Simulation summary

Crystal	Theory	Remark	Result
34.3°[110] (-6 6 5)/(1 -1 -3) ATGB in fcc Cu	PBEsol	not checked against measurements; may depend on the cell's size	grain boundary energy 0.82 J/m²
Σ87 (11 -7 2)[11-2] symmetric tilt grain boundary in bcc Mo	PBEsol	the same calculation in r2SCAN missed its lab check	grain boundary energy 2.174 J/m²
the (41-52) twin boundary in hcp Ru	r2SCAN	this method missed its lab check	grain boundary energy 2.119 J/m²; excess volume per area 0.35 Å
asymmetric 26.5° grain boundary (7 -12 4)/(-13 -6 2) (Σ19) in fcc Ir	r2SCAN	not checked against measurements	grain boundary energy 2.09 J/m²
asymmetric 61.9° grain boundary (1 -5 5)/(-7 -1 1) (Σ17) in fcc Al	r2SCAN	not checked against measurements; sensitive to the k-points	grain boundary energy 0.46 J/m²